{"formula": "PbSc4Se3", "sg": "I4/mmm", "xc": "the bands' velocities (r2SCAN, with PBEsol's spin-orbit correction)", "plasma energy in r2SCAN, with any correction for spin-orbit coupling [eV]": 3.70}
{"formula": "Pt2B", "sg": "P63/mmc, no. 194", "xc": "rev-vdW-DF2", "density [g/cm³]": 17.27, "energy above competing phases [meV/atom]": 65, "states at Fermi level [per eV per atom]": 0.64}
{"formula": "Ho(SH)S", "sg": "P21/m, no. 11", "xc": "r2SCAN", "density [g/cm³]": 5.09, "energy above competing phases [meV/atom]": 11}
{"formula": "Ag3In(PO4)2", "sg": "C2/m, no. 12", "xc": "the Bethe-Salpeter equation for an X-ray absorption spectrum (on r2SCAN's bands)", "cross-section at the first peak of the P K edge by the Bethe-Salpeter equation [Mb]": 0.54}
{"formula": "Sc5GeTe5", "sg": "C2/m", "xc": "r2SCAN", "magnetic moment [μB/atom]": 0.00}
{"formula": "orthorhombic InS", "sg": "Pnnm", "case": "(101) surface", "xc": "r2SCAN+rVV10", "surface energy [J/m2]": 0.47}
{"formula": "AuIrSe4", "sg": "P2/m, no. 10", "xc": "Boltzmann equation in r2SCAN", "share of the lattice thermal conductivity that is tunnelling between modes at 300 K by the Boltzmann equation in r2SCAN [%]": 0.23, "ratio of the best direction's lattice thermal conductivity to the worst's at 300 K by the Boltzmann equation in r2SCAN": 4.58, "lattice thermal conductivity in its worst direction at 300 K by the Boltzmann equation in r2SCAN [W/(m K)]": 7.49, "mean width of the phonons, as a share of their frequency, at 300 K by the Boltzmann equation in r2SCAN [%]": 0.36, "mean lattice thermal conductivity in r2SCAN at 300 K [W/(m K)]": 17.45}
{"formula": "LaCu3Si2", "sg": "C2/m, no. 12", "xc": "r2SCAN", "formation energy [eV/atom]": -0.46}
{"formula": "CaPtP", "sg": "Pmc21, no. 26", "xc": "r2SCAN", "magnetic moment [μB/atom]": 0.00}
{"formula": "Ti3W", "sg": "P21/m, no. 11", "xc": "r2SCAN", "shear modulus [GPa]": 47, "Young's modulus [GPa]": 127}
{"formula": "tribarium silicate", "sg": "I4/mcm, no. 140", "xc": "HSE06", "magnetic moment [μB/atom]": 0.00}
{"formula": "Er3Tl4", "sg": "R-3, no. 148", "xc": "linear response in r2SCAN", "electron-phonon coupling λ": 0.90}
{"formula": "spinel zinc indate", "sg": "Fd-3m, no. 227", "case": "gap: own, wavelength: 589, thickness: 500", "xc": "r2SCAN+rVV10 with independent particles and r2SCAN+rVV10's gap, at long wavelengths", "long-wave refractive index by independent particles": 2.06, "long-wave birefringence by independent particles": 0.000}
{"formula": "molybdenum hemicarbide", "sg": "P-31m, no. 162", "xc": "r2SCAN", "formation energy [eV/atom]": -0.11, "measured": "Mo2C (hexagonal, P63/mmc): formation enthalpy -11 kcal/mol"}
{"formula": "K2BaBi3O9", "sg": "P-3m1, no. 164", "xc": "r2SCAN+rVV10", "spin polarisation of the current, negative for the minority spin [%]": 0.00, "root-mean-square Fermi velocity [10⁵ m/s]": 11.46, "lowest plasma frequency of any direction [eV]": 3.08, "resistivity times mean free path [10⁻¹⁶ Ω m²]": 48.8, "resistivity times mean free path, along the best axis [10⁻¹⁶ Ω m²]": 44.8, "resistivity times mean free path, along the worst axis [10⁻¹⁶ Ω m²]": 59.3}
{"formula": "yttrium oxyorthogermanate", "sg": "C2/c, no. 15", "xc": "r2SCAN", "lattice thermal conductivity in its best direction at 300 K by the Boltzmann equation in r2SCAN [W/(m K)]": 3.37}
{"formula": "HoBiS3", "sg": "Pnma, no. 62", "case": "temperature: 300", "xc": "Boltzmann equation in the hybrid HSE06", "mean lattice thermal conductivity in HSE06 at 300 K [W/(m K)]": 1.65, "lattice thermal conductivity in its worst direction at 300 K by the Boltzmann equation in HSE06 [W/(m K)]": 0.92, "ratio of the best direction's lattice thermal conductivity to the worst's at 300 K by the Boltzmann equation in HSE06": 2.95, "mean width of the phonons, as a share of their frequency, at 300 K by the Boltzmann equation in HSE06 [%]": 2.95, "share of the lattice thermal conductivity that is tunnelling between modes at 300 K by the Boltzmann equation in HSE06 [%]": 13.04}
{"formula": "Nb2MnFe3", "sg": "P63/mmc", "xc": "r2SCAN", "magnetic moment [μB/atom]": 0.35}
{"formula": "Lu2Te3", "sg": "Fddd", "xc": "G₀W₀@r2SCAN (with r2SCAN's spin-orbit coupling added)", "calculated least direct gap by G0W0 with spin-orbit coupling [eV]": 1.21, "calculated excess of the least direct gap over the band gap by G0W0 with spin-orbit coupling [eV]": 0.00}
{"formula": "(001) BaRh2B2 surface", "sg": "I4/mmm, no. 139", "xc": "r2SCAN", "surface energy [J/m2]": 0.87}
{"formula": "CrB-type VB", "sg": "Cmcm", "xc": "r2SCAN", "phonon-limited resistivity at 300 K along the best direction in r2SCAN, with any correction for spin-orbit coupling [μΩ cm]": 8.86}
{"formula": "Sr3Bi2O", "sg": "Cmcm, no. 63", "xc": "r2SCAN", "magnetic moment [μB/atom]": 0.00}
{"formula": "Li5Cu(PO4)2", "sg": "Pm, no. 6", "case": "temperature: 300", "xc": "Boltzmann equation in the hybrid HSE06", "mean lattice thermal conductivity at 300 K by the Boltzmann equation in HSE06 [W/(m K)]": 3.49, "lattice thermal conductivity in its worst direction at 300 K by the Boltzmann equation in HSE06 [W/(m K)]": 3.24, "ratio of the best direction's lattice thermal conductivity to the worst's at 300 K by the Boltzmann equation in HSE06": 1.19, "mean width of the phonons, as a share of their frequency, at 300 K by the Boltzmann equation in HSE06 [%]": 2.86, "share of the lattice thermal conductivity that is tunnelling between modes at 300 K by the Boltzmann equation in HSE06 [%]": 13.61}
{"formula": "Ti8C3N4", "sg": "C2/m, no. 12", "xc": "r2SCAN+rVV10", "volume [Å³/atom]": 10.3}
{"formula": "Ho4GaGe3", "sg": "Pmm2", "xc": "r2SCAN", "remark": "4f moments left out", "magnetic moment [μB/atom]": 0.00}
{"formula": "B2 ScAl", "sg": "Pm-3m, no. 221", "xc": "G₀W₀@r2SCAN", "lifetime of electrons at 2 eV by G0W0 [fs]": 3.5, "inelastic mean free path of electrons at 2 eV by G0W0 [nm]": 1.2, "inelastic mean free path of electrons at 5 eV by G0W0 [nm]": 0.5, "lifetime of holes at 2 eV by G0W0 [fs]": 6.0, "inelastic mean free path of holes at 2 eV by G0W0 [nm]": 3.6}
{"formula": "Ti2AlGe3", "sg": "Amm2, no. 38", "xc": "r2SCAN", "volume [Å³/atom]": 15.8}
{"formula": "Zr3Ni4As4", "sg": "Pm, no. 6", "xc": "r2SCAN", "magnetic moment [μB/atom]": 0.00}
{"formula": "RaCaCrF7", "sg": "P21/c, no. 14", "xc": "r2SCAN+U", "shear modulus [GPa]": 24, "Young's modulus [GPa]": 64}
{"formula": "CuZn2AlS4", "sg": "I-42m", "case": "temperature: 300, carriers: electrons, doping: 19", "xc": "r2SCAN", "longitudinal modulus, as AMSET was given it [GPa]": 132}
{"formula": "(210) YZr2Sn surface", "sg": "Fm-3m, no. 225", "xc": "r2SCAN", "surface energy [J/m2]": 0.95}
{"formula": "InTe", "sg": "P63/mmc", "xc": "Boltzmann equation in r2SCAN+rVV10", "share of the lattice thermal conductivity that is tunnelling between modes at 300 K by the Boltzmann equation in r2SCAN [%]": 0.00, "ratio of the best direction's lattice thermal conductivity to the worst's at 300 K by the Boltzmann equation in r2SCAN": 5.85, "lattice thermal conductivity in its worst direction at 300 K by the Boltzmann equation in r2SCAN [W/(m K)]": 1.32, "mean width of the phonons, as a share of their frequency, at 300 K by the Boltzmann equation in r2SCAN [%]": 1.10, "mean lattice thermal conductivity at 300 K by the Boltzmann equation in r2SCAN [W/(m K)]": 5.61, "measured": "InTe (I4/mcm): thermal conductivity 0.5 W/(m K) (300 K, lattice part, approximate)"}